Computed values

According to r2SCAN meta-GGA, Pb3MgS4 [P4/mmm] (+1% biaxial strain in the (001) plane) has an atomic volume of 25.3 Å³/atom. According to GGA-PBEsol, Ru2O3 [Cmcm] has an atomic volume of 10.3 Å³/atom. According to r2SCAN meta-GGA, NpS [Fm-3m] has an atomic volume of 22.0 Å³/atom. According to HSE06 hybrid DFT, Zr2InN [P63/mmc] has an atomic volume of 17.3 Å³/atom. At the MACE-MPA-0 (machine-learned potential) level, Ir4Ni3Ga [I4/mmm] shows an atomic volume of 13.2 Å³/atom. At the PET-OMat-S (machine-learned potential) level, La2Fe2CSi2 [C2/m] shows an atomic volume of 17.7 Å³/atom. According to GGA-PBEsol, Sr6SnSiO2 [P4/mmm] has an atomic volume of 25.7 Å³/atom. At the HSE06 hybrid DFT level, Fe3Ru4Si [I4/mmm] shows an atomic volume of 12.9 Å³/atom. At the r2SCAN+D3(BJ) level, Ne [Fm-3m] (remark: doubtful: two programs disagree under rVV10) shows an atomic volume of 17.3 Å³/atom. According to PET-MAD-S 1.6 (machine-learned potential), Ag2NiRhAl2 [P4mm] (at 5 GPa) has an atomic volume of 13.9 Å³/atom. At the r2SCAN meta-GGA level, AuCd-type MoPt (+0.5% uniaxial strain along [100]) shows an atomic volume of 15.2 Å³/atom. At the GGA-PBEsol level, Ga7P2As4Sb [R3m] (at 4 GPa) shows an atomic volume of 21.6 Å³/atom. According to HSE06 hybrid DFT, MgZn3Se4 [Cm] has an atomic volume of 24.0 Å³/atom. At the rVV10 level, PbH3Cl [Cmc2_1] shows an atomic volume of 17.1 Å³/atom. According to HSE06 hybrid DFT, Pt3Se [Cmcm] (at 12 GPa) (remark: doubtful: it relaxed to a cell whose proportions differ from the given one's by over 8%) has an atomic volume of 15.7 Å³/atom. At the GGA-PBEsol level, Ga2Ti2O7 [C2/m] shows an atomic volume of 12.0 Å³/atom.